Simulation summary

crystal  space group  system  functional  remark  result
MgAgAsS₄  I4̄, no. 82  -  r²SCAN  -  cell volume per atom 23 Å³ per atom
ZnBaS₂O₈  R3̄, no. 148  -  GGA-PBEsol  -  cell volume per atom 13 Å³ per atom
PtPdSi  F4̄3m, no. 216  -  LDA  -  lowest zone-centre optic mode frequency (negative when imaginary) 187.1 cm-1
AlHg₂AgSe₃S  Cm, no. 8  -  r2SCAN+rVV10  -  cell volume per atom 26 Å³ per atom
V₂TiBaO₈  P3̄m1, no. 164  -  GGA-PBEsol  -  cell volume per atom 15 Å³ per atom
Al₅P₂AsSb₂  R3m, no. 160  (0001)-plane biaxial strain: -2%  GGA-PBEsol  -  cell volume per atom 24 Å³ per atom
Pt₃YB₂  P6/mmm, no. 191  -  r²SCAN  -  ρ 13.68 g/cm^3; avg. NN distance rNN 2.424 Å; cell parameter a 5.402 Å; c 3.341 Å; average nearest-neighbor distance at the 4-coordinate Pt site 2.285 Å
Fr2K6Te3Se  Fmm2  -  SCAN  -  directionally averaged hole effective mass (harmonic mean) 1.803 m0
Ru₆GeSi₂  P6̄2m, no. 189  -  WC  -  DOS near EF (about ±0.2 eV) 0.975 states/eV per atom
Sc2AsTe  P63/mmc  -1% biaxial strain in the (0001) plane  r²SCAN  -  cell volume per atom 23 Å³ per atom
ZrLa₂CaO₆  R3, no. 146  using the SrLa₂ZrO₆ cell parameters  r²SCAN  -  lowest zone-centre optic mode frequency (negative when imaginary) 106.5 cm-1; direction-averaged optical dielectric constant 4.095; direction-averaged n(0) 2.024; birefringence Δn (ne − no) -0.052
ZnVNb₄  Amm2, no. 38  -  GGA-PBEsol  -  cell volume per atom 16 Å³ per atom
B20 manganese monosilicide  -  -  HSE06  doubtful  lowest zone-centre optic mode frequency (negative when imaginary) 153.9 cm-1
double perovskite La₂MgGeO₆  -  -  LDA  -  cell volume per atom 11 Å³ per atom
Al₅P₂As₃  I4̄m2, no. 119  +2% biaxial strain parallel to (110), zero out-of-plane strain  r²SCAN  -  lowest zone-centre optic mode frequency (negative when imaginary) 82.12 cm-1; direction-averaged optical dielectric constant 7.973; direction-averaged n(0) 2.824
AgScBaS₂Te  Cmcm, no. 63  -  r²SCAN  doubtful  direction-averaged optical dielectric constant 7.224; direction-averaged n(0) 2.688
Ir₂HfSc₂  P3̄m1, no. 164  under uniaxial strain of +1.5% in the [112̄0] direction  HSE12s  -  cell volume per atom 20 Å³ per atom
BiNiIn  F4̄3m, no. 216  -  PET-OMAD-S (machine-learned potential)  -  cell volume per atom 21 Å³ per atom
TiMgK₂Te₄  I4̄2m, no. 121  -  HSE06  -  lowest zone-centre optic mode frequency (negative when imaginary) 50.82 cm-1
WRuN  C2/m  -  GGA-PBEsol  -  bulk modulus 361 GPa
Co₂MnMg  P4/mmm, no. 123  (001)-plane biaxial strain: -1.5%  PET-OMat-S (machine-learned potential)  without LO-TO splitting  top zone-centre optical mode 304 cm-1
xenon dibromide  I4/mmm, no. 139  -  MGGAC  doubtful  CBM effective mass 1.09 m0
VTaNb  Imma, no. 74  -  LDA  doubtful: it includes the strain energy of another functional's geometry  formation enthalpy 0.1 eV atom⁻¹
NbFr₂SeCl₅  I4mm, no. 107  under uniaxial strain of +3% in the [001] direction  r²SCAN  -  average transverse strain -0.779 %
AuVZr₂N  P4/mmm, no. 123  -  MACE-MPA-0 (machine-learned potential)  -  C44 64.08 GPa; ν_VRH 0.307; aggregate compressional wave velocity VP 4.939 km s⁻¹; transverse sound velocity vt of the polycrystalline aggregate 2.605 km s⁻¹; elastic-constant Debye temperature TD 345.3 K
EuOH  R3̄m, no. 166  (0001)-plane biaxial strain: -4.5%  GGA-PBEsol  -  largest local magnetic moment (spin contribution) 6.031 Bohr magnetons; ΔE vs. the undeformed cell 43.05 meV per atom; average in-plane stress (tensile positive) -12.39 GPa
CoNiCuSn2  P3m1  -  PET-OMat-S (machine-learned potential)  -  cell volume per atom 16 Å³ per atom
Ga₃Al₃P₄As₂  P3m1, no. 156  -  PET-OMAD-S (machine-learned potential)  -  C44 36.42 GPa; ν_VRH 0.269; theoretical Vickers hardness (Hv, empirical model) 6.258 GPa; aggregate compressional wave velocity VP 5.953 km s⁻¹; transverse sound velocity vt of the polycrystalline aggregate 3.348 km s⁻¹; elastic-constant Debye temperature TD 401.3 K
Cd₃Mg₂SeS₄  Cm, no. 8  -  r²SCAN  -  calculated min. direct gap 2.232 eV
ZrHf₂Se₄Te₂  P3m1, no. 156  -  rVV10  -  cell volume per atom 28 Å³ per atom
PbCdTe₂  R3m, no. 160  -  vdW-DF2  -  CBM effective mass 0.18 m0
InMgLi₂  Fm3̄m, no. 225  -  r²SCAN  -  DOS near EF (about ±0.2 eV) 0.283 states/eV per atom; mean magnitude of the group velocity on the Fermi surface 10.58 10⁵ m/s; polarization-averaged intraband plasma energy 6.738 eV; orientation-averaged ρλ product 11.61 10⁻¹⁶ Ω m²